optB86b-vdW gives Fe2Ga2S5 (space group P-3m1, trigonal) (uniaxially strained by -1.2% along [11-20]) (remark: not the ground state) an electronic density of states near the Fermi level (within about 0.2 eV) of 0.859 states/eV per atom, a spin polarization around the Fermi energy of -63.89 % and a largest single-site spin moment (m_max) of 3.234 Bohr magnetons.